Simulation summary

1. AlGa2InAs4 in P-4m2, on the lattice of InGa2AlP4: HSE06@PBE calculated energy gap 1.71 eV